Computed values

- rhombohedral LAO (R-3c), N in an interstitial position, in the lowest form on its migration path: r²SCAN (remark: rough, as the host's stress is far from linear; a rival form or path lies close; not checked against measurements) relaxation volume in charge state -1 with the Fermi level at the valence band maximum 15.7 Å3, relaxation volume for q = -1, E$_{F}$ at the CBM 16.6 Å3
- AlMe2Cl adsorbed on AlN(10-10), with one NH2 on each top Al and one H on each top N, coverage 1.08 per nm², intact: r2SCAN+rVV10 d$_{min}$(Al_ads-N_surf) 1.97 Å, shortest H···Cl hydrogen-bond distance (surface N-H donor) 2.35 Å, largest change in Al-Cl bond length on adsorption 0.110 Å, largest change in Al-C bond length on adsorption 0.036 Å
- Ir_W substitutional defect in amorphous WSi$_{2}$, mean over sites: RPBE on r2SCAN geometries (remark: not checked against measurements; a learned potential made the glass; sites were chosen for an easy hop of the host's atom) E$_{bind}$ to an adjacent W vacancy (> 0 for attraction) 0.43 eV, migration barrier into a neighboring W vacancy 1.76 eV, vacancy-hop activation energy relative to W self-diffusion (migration barrier difference minus binding energy) -0.91 eV
- low-density amorphous structure of InGaZnO$_{4}$ at 5.53 grams per cubic centimetre, Ga atom (bonded to 4 O; 2.27 Å from the defect) at interstitial H (charge +1; as a hydroxyl; nearest metals Ga at 2.3 Å, Ga at 2.3 Å, Zn at 2.5 Å, In at 2.9 Å and In at 3.0 Å): r²SCAN (remark: such values missed their lab check; a learned potential made the glass; includes a lasting rearrangement of the glass; the sign means little, as η is near 1) ⁷¹Ga NMR quadrupolar coupling parameter C_Q 14.3 MHz, η$_{Q}$ 0.96
- monoclinic zirconium dioxide, O-site Cl complexed with a Zr vacancy defect, charge -3, on the O site with 3 Zr at 2.05 to 2.16 Å, atom: Zr with 6 O at 2.06 to 2.26 Å and 1 Cl at 2.59 Å, 2.6 Å from the defect: HSE06 ΔSCF on r2SCAN geometries (remark: such values missed their lab check, which had only other elements) Zr 3d core-level shift relative to the perfect crystal -0.47 eV
- the gas-phase ion-pair formation e⁻ + LaOCl → LaO⁺ + Cl⁻ + e⁻: CCSD(T)//ωB97X-D3(BJ) (remark: not checked against measurements) thermochemical reaction threshold ΔE(0 K) 6.51 eV
- reaction Ti(CH3CH(CH3)O)4(NH)* → Ti(CH3CH(CH3)OH)(CH3CH(CH3)O)3N* on N/Ti-terminated TiN(100): r2SCAN+rVV10//rev-vdW-DF2 (remark: the same calculation in rev-vdW-DF2 missed its lab check) energy barrier for the surface reaction from the adsorbed initial state 1.47 eV
- 4H-silicon carbide, Si-site Y, 4H polytype, charge 0, spin 1/2, on the quasi-cubic site of Si, about Cs symmetry: r2SCAN on HSE06 geometries sum of C atomic spin populations 0.89 electrons, sum of Si atomic spin populations 0.03 electrons, sum of Y atomic spin populations 0.09 electrons
- reaction SiN* → N* + Si* on Si-terminated Mo$_{3}$Si(110): rev-vdW-DF2 (remark: not checked against measurements) reaction energy with each species adsorbed separately 0.40 eV
- borosilicate glass with four B to 15 Si (modelled as Si30B8O72), one H2 molecule, at one cell's bottleneck, in a ring of 7 Si, 3 B and 10 O atoms, centred 2.49 Å from the nearest atom of the undisturbed glass, closest contact H to O 2.40 Å, at the transition state: r2SCAN+rVV10 (remark: the glass is a bond-switching model; one of the path's saddles is unconfirmed, so the barrier may be too low) guest harm. vib. freq. (highest, glass fixed) 4410 cm^-1, rigid-host harmonic frequency ω of guest mode 2 (in descending order of frequency) 570 cm^-1, 3rd highest harmonic vibrational wavenumber of the guest in the rigid glass 440 cm^-1, rigid-host harmonic frequency ω of guest mode 4 (in descending order of frequency) 250 cm^-1, rigid-host harmonic frequency ω of guest mode 5 (in descending order of frequency) 140 cm^-1
- rutile tin dioxide (P4$_{2}$/mnm), O-site N complexed with H in an interstitial position, charge +1, spin 1/2, about Cs symmetry, nucleus: Sn with 5 O at 2.03 to 2.07 Å and 1 N at 2.13 Å, 2.13 Å from the atom with the most spin: r2SCAN on HSE06 geometries (remark: a lower, rearranged state exists; the isotropic part lacks core polarization) ¹¹⁹Sn isotropic hyperfine parameter 277 MHz, ¹¹⁹Sn dipolar hyperfine coupling T (A∥ = a$_{iso}$ + 2T) 9.49 MHz
- germanium-I, substitutional O, net spin 0 μB at charge 0 and 1 μB at charge -1: DD-r2SCAN (remark: it has rearranged away from the named sites) configuration coordinate displacement ΔQ for the 0/-1 transition 2.36 amu^½ Å, largest atomic displacement between the 0 and -1 charge states 0.11 Å
- amorphous InGaZnO_x (In/Ga/Zn molar ratio 2/1/1), O atom (bonded to 2 In, 1 Ga and 1 Zn at 1.86 to 2.46 Å), defect-free, quenched sample 7: r²SCAN (remark: such values missed their lab check; a learned potential made the glass) ¹⁷O NMR quadrupolar coupling parameter C_Q -4.56 MHz, η$_{Q}$ 0.51
- the gas-phase dissociative electron attachment e⁻ + Se(iPr)Cl → SeCl + iPr⁻: B2GP-PLYP-D3(BJ)//ωB97X-D3(BJ) (remark: not checked against measurements) thermochemical reaction threshold ΔE(0 K) 2.87 eV
- the gas-phase ion-pair formation e⁻ + SiMe3 → SiMe2⁺ + CH3⁻ + e⁻: PBE0-D3(BJ)//ωB97X-D3(BJ) (remark: not checked against measurements) thermochemical reaction threshold ΔE(0 K) 10.47 eV
- gas-phase dissociation PH2(NMe2) → PH2 + NMe2: r2SCAN-D4//ωB97X-D3(BJ) (remark: not checked against measurements) dissociation energy at 0 K 2.47 eV
- corundum (aluminum oxide), Al-site Ce: HSE06 (remark: not checked against measurements) luminescence band width at 300 K for capture of an electron by the defect with charge +1 0.80 eV
- bare Mo(110), tricarbonyl(cycloheptatriene)molybdenum adsorbed on a full inhibitor layer of ethanol (bound by EtOH → C2H5O* + ½ H2; 5.9 per nm²), less one molecule per cell,, 1.54 nm² cell: optB88-vdW//r2SCAN+rVV10 (remark: not checked against measurements; it binds more strongly between the inhibitors; the reference layer relaxed to a lower form) adsorption energy of the intact molecule, negative when bound -0.71 eV
- second transition state in the aqueous cleavage of the Si-C bond of Si(OH)3-CH2OH (a cluster model of a low-k film, as made or after a plasma) by HF2⁻, 3 further explicit waters, etchant at 1 mol/L, associative path; at this point: Si-C breaks and H transfer: B3LYP-D4/C-PCM r(Si–C_leaving) 2.303 Å, magnitude of the imaginary vibrational frequency 834 cm^-1
- PtAl2 (Fm-3m), N trapped at a vacancy of Al, N next to 4 Al, one Pt atom moved from its own site to a site of Al, including the vacancy's formation, N taken from N2 gas, removed Al referred to the pure element: RPBE on rescaled r2SCAN geometries (remark: not checked against measurements) solution energy E$_{sol}$ excluding zero-point energy 2.79 eV, zero-point-corrected dissolution energy (zero-point term from r²SCAN) 2.80 eV
- the gas-phase dissociative electron attachment e⁻ + Au(OH) → Au + OH⁻: B2GP-PLYP-D3(BJ)//ωB97X-D3(BJ) (remark: not checked against measurements) thermochemical reaction threshold ΔE(0 K) 0.57 eV
- gas-phase reaction MoH2Cp2 + cyclo[OSiH2OSiH2] → MoH(OSiH2OSiH3)Cp2, second reactant: a molecular model of a siloxane ring of two Si; surface modeled: silica: transition-state theory with Eckart tunneling on PBE0-D3(BJ)//ωB97X-D3(BJ) (remark: not checked against measurements) log10 of the high-pressure-limit rate constant (cm³ molecule⁻¹ s⁻¹) at 100 °C -34.7, log10 of the high-pressure-limit rate constant (cm³ molecule⁻¹ s⁻¹) at 200 °C -30.3, log10 of the high-pressure-limit rate constant (cm³ molecule⁻¹ s⁻¹) at 300 °C -27.5, log10 of the high-pressure-limit rate constant (cm³ molecule⁻¹ s⁻¹) at 400 °C -25.4
- ion-pair production in the gas phase (e + LaCl$_{2}$(SH) → LaCl$_{2}$⁺ + SH⁻ + e): CCSD(T)//ωB97X-D3(BJ) (remark: not checked against measurements) thermochemical reaction threshold ΔE(0 K) 7.65 eV
- SiCl$_{4}$ over fluorinated β-Ga$_{2}$O$_{3}$(010) bearing F at 2.9 nm⁻² in terminal and 8.7 nm⁻² in bridging sites, coverage 0.73 per nm², intact: r2SCAN+rVV10 (remark: not checked against measurements; the surface is metastable, as it has a lower form; at best metastable, as a reacted form is lower in r2SCAN+rVV10) binding energy to the surface (negative if bound) -0.78 eV
- amorphous InGaZnO_x (In/Ga/Zn molar ratio 2/2/1), O atom (bonded to 1 In and 2 Ga at 1.81 to 2.09 Å), defect-free, quenched sample 5: LAK on r2SCAN geometries (remark: such values missed their lab check; a learned potential made the glass) ¹⁷O NMR quadrupolar coupling parameter C_Q 3.39 MHz
- polar orthorhombic (Pca21) Hf0.5Zr0.5O2 with Ga on 6.25% of the cation sites and compensating vacancies on 1.56% of the O sites, clamped to the polar phase's (111) plane at 0% biaxial strain, in its own lowest orientation, one quasi-random Hf15Zr15Ga2O63 cell: r2SCAN+rVV10 effective coordination number (ECN) of O 3.3, mean O bond length 2.121 Å
- monoclinic P21/c ZrO$_{2}$ with 6.25% cation-site Sr doping and 3.12% of O sites vacant for charge compensation, clamped to the polar phase's (001) plane at 0% biaxial strain, in its own lowest orientation, one quasi-random Zr30Sr2O62 cell: r2SCAN+rVV10 (remark: not checked against measurements) shortest lattice parameter of the pseudocubic cell 5.067 Å, second-longest pseudocubic lattice parameter 5.293 Å, longest pseudocubic lattice constant 5.313 Å
- unimolecular decomposition of the free TiFCl$_{3}$ cation to Cl + TiFCl$_{2}$⁺: ωB97M-V//ωB97X-D3(BJ) (remark: not checked against measurements) fragmentation energy at 0 K 1.52 eV
- O_i near the a-HfO$_{2}$/a-SiO$_{2}$ interface, 0.7 Å into the amorphous SiO2 from interface 2, bonded to 1 Hf + 1 Si at charge 0, bonded to 2 Hf + 1 Si at charge -2, Fermi level at the VBM of amorphous HfO2, against O2 molecules: r²SCAN (remark: one site in one model; its depth differs with its charge; not checked against measurements) formation energy (q = -1) 1.56 eV, formation energy (q = -2) 2.49 eV
- NH$_{2}$/NH-terminated amorphous Si$_{3}$N$_{4}$ (4.3 NH$_{2}$/nm², 4.3 NH/nm²), reaction [CH3O3S]* + HfCl4 → Cl* + [CH3O3S]HfCl3 at a full inhibitor layer of methanesulfonic acid (bound by MeSO3H + NH2* → CH3SO3* + NH3; 3.4 per nm²), less one molecule per cell,, 1.16 nm² cell, gas at 10 Pa: transition-state theory on r2SCAN+rVV10 (remark: not checked against measurements; its edge-sharing tetrahedra may be unusually reactive; one patch of a glass that a learned potential made; the slab has a lower form; with estimated vibrations) lg(r$_{net}$ / s⁻¹) per site, competing pathways excluded, T = 150 °C -11.5, lg(r$_{net}$ / s⁻¹) per site, competing pathways excluded, T = 250 °C -8.8, lg(r$_{net}$ / s⁻¹) per site, competing pathways excluded, T = 350 °C -7.6
- cubic dysprosia, N in an interstitial position: DD-RSH-CAM distance between N and its nearest neighbor O in the +3 charge state 1.24 Å, distance between N and its nearest neighbor O in the +2 charge state 1.32 Å, distance between N and its nearest neighbor O in the 0 charge state 1.32 Å, distance between N and its nearest neighbor O in the -1 charge state 1.46 Å
- amorphous InGaZnO_x (In/Ga/Zn molar ratio 2/3/1), O atom (neighbours Ga at 1.90 Å (which has 4 O), Ga at 1.93 Å (5 O), Ga at 1.94 Å (5 O), Ga at 2.31 Å (4 O); 2.61 Å from the defect) at interstitial H (charge -1; as H on metal; nearest metals Ga at 1.6 Å, Zn at 1.7 Å, Ga at 2.5 Å, Ga at 3.0 Å and In at 3.0 Å): HSE06 on r2SCAN geometries (remark: such values missed their lab check; a learned potential made the glass; usually not the lowest form at this charge; includes a lasting rearrangement of the glass) ¹⁷O NMR quadrupolar coupling parameter C_Q 4.07 MHz, η$_{Q}$ 0.51